Computed values

Q: What does DFT (r2SCAN) give for tetragonal Rb2LaNb2O7Cl [P4/mmm, #123]?
A: The hole mass (in the ab plane) is 1.7 m_e.

Q: What does DFT (r2SCAN) give for rhombohedral IrPt [R-3m, #166]?
A: The colour CIELAB (L*) is 90, the colour CIELAB (a*) is 0.00, the colour CIELAB (b*) is 2 and the colour CIELAB (C*) is 2.

Task: estimate the DFT (r2SCAN) result for monoclinic Ag3RhF6 [C2/m, #12].
Answer: hole mass (at 14° from a) 2.8 m_e, hole mass (along b) 7.3 m_e and hole mass (at 14° from the normal to the ab plane) 7.7 m_e

Task: estimate the DFT (r2SCAN) result for monoclinic V2Ru3Ir [P2/m, #10].
Answer: colour CIELAB (L*) 86, colour CIELAB (a*) -2, colour CIELAB (b*) 0.00 and colour CIELAB (C*) 2